When an O atom (neighbours Ga at 1.83 Å (which has 4 O), Ga at 1.90 Å (3 O), Zn at 2.09 Å (4 O); 2.79 Å from the defect) at interstitial H (charge -1; as H on metal; nearest metals Ga at 1.6 Å, Ga at 2.7 Å, Zn at 3.0 Å, Zn at 3.0 Å and Ga at 3.1 Å) in a-GaZnO (Ga:Zn = 2:1) is calculated with LAK on r2SCAN geometries (remark: such values missed their lab check; a learned potential made the glass; usually not the lowest form at this charge), the quadrupole coupling C_Q of ¹⁷O is 5.01 MHz and the field-gradient asymmetry η is 0.75.
We ran r²SCAN on an O atom (bonded to 3 In; to 2 In and 2 Zn without the defect; 3.66 Å from the defect) at interstitial H (charge -1; as a hydroxyl; nearest metals Zn at 2.4 Å, Zn at 2.5 Å, In at 2.7 Å, In at 2.8 Å and In at 3.0 Å) in a-InZnO (In:Zn = 2:1) (remark: such values missed their lab check; a learned potential made the glass; metals trap two of the electrons, and in HSE06 such forms are almost never as stable as charge +1; includes a lasting rearrangement of the glass) and found that its quadrupole coupling C_Q of ¹⁷O is 3.88 MHz and its field-gradient asymmetry η is 0.22.
When an O atom (bonded to 3 Ga; to 1 In and 2 Ga without the defect; 3.50 Å from the defect) at an O vacancy holding two H (charge +2; as one H on metal and a hydroxyl; the missing O was bonded to 2 In and 1 Ga; nearest metals Ga at 1.9 Å, In at 2.3 Å, In at 2.4 Å, In at 3.4 Å and Ga at 3.5 Å) in a-InGaO (In:Ga = 1:2) is calculated with r²SCAN (remark: such values missed their lab check; a learned potential made the glass; includes a lasting rearrangement of the glass), the quadrupole coupling C_Q of ¹⁷O is 4.73 MHz and the field-gradient asymmetry η is 0.76.
We ran r²SCAN on an O atom (bonded to 2 In and 2 Zn at 1.93 to 2.55 Å) in a-InZnO (In:Zn = 1:3) (defect-free quenched configuration #7) (remark: such values missed their lab check; a learned potential made the glass) and found that its quadrupole coupling C_Q of ¹⁷O is -2.43 MHz and its field-gradient asymmetry η is 0.77.